Computed values

Q: What does r2SCAN give for FeNiIrZn (I-4m2)?
A: The number of electrons in occupied 3d states per Fe atom is 6.5, the occupied Fe 3d band center relative to the Fermi level is -3.66 eV, the number of electrons in occupied 3d states per Ni atom is 8.9, the occupied Ni 3d band center relative to the Fermi level is -2.09 eV, the number of electrons in occupied 5d states per Ir atom is 8.4 and the occupied Ir 5d band center relative to the Fermi level is -3.06 eV.

Q: What does r²SCAN+rVV10 give for Tl2TeI2Cl4 (No. 87)?
A: The number of electrons in occupied 5p states per I atom is 5.1, the occupied I 5p band center relative to the valence band maximum is -1.56 eV, the number of electrons in occupied 3p states per Cl atom is 5.4 and the occupied Cl 3p band center relative to the valence band maximum is -2.43 eV.

Q: What does r2SCAN give for La3Rh2(CN)2N (No. 139)?
A: The number of electrons in occupied 5d states per La atom is 1.6, the occupied La 5d band center relative to the Fermi level is -3.14 eV, the number of electrons in occupied 4f states per La atom is 0.2, the occupied La 4f band center relative to the Fermi level is -2.58 eV, the number of electrons in occupied 4d states per Rh atom is 8.1 and the occupied Rh 4d band center relative to the Fermi level is -3.27 eV.

Task: estimate the r2SCAN result for AgZr2F11 (Ibam).
Answer: number of electrons in occupied 4d states per Ag atom 8.8, occupied Ag 4d band center relative to the valence band maximum -3.08 eV, number of electrons in occupied 4d states per Zr atom 1.5, occupied Zr 4d band center relative to the valence band maximum -2.74 eV, number of electrons in occupied 2p states per F atom 5.5 and occupied F 2p band center relative to the valence band maximum -1.76 eV